Calculated properties

According to binary-encounter-Bethe (BEB) theory on G0W0 levels//ωB97X-D3(BJ), gaseous AlH3(NMe3) (name: trihydrido(trimethylamine)aluminium) (remark: not checked against measurements) has a total cross section for ionization by electron impact at 12 eV of 0.848 Å², a total cross section for ionization by electron impact at 15 eV of 2.51 Å², a total cross section for ionization by electron impact at 20 eV of 6.13 Å², a total cross section for ionization by electron impact at 30 eV of 11.2 Å², a total cross section for ionization by electron impact at 50 eV of 15.0 Å² and a total cross section for ionization by electron impact at 70 eV of 15.5 Å².
At the r²SCAN level, Mo at the Cu(111)/TaN(0001) coincidence interface with N-terminated WC-type TaN (Cu replaced by a solute atom 0.2 Å from the interface, coverage one solute per 0.66 nm², 4 and 3 surface cells matched, relative rotation 30°, TaN strained -0.6% and -0.6%) (remark: not checked against measurements; an idealized interface, with no sites tried inside the TaN; the two sides sheared, so it depends on the coverage) shows an E_seg relative to a substitutional site in bulk Cu (negative if bound) of -2.17 eV.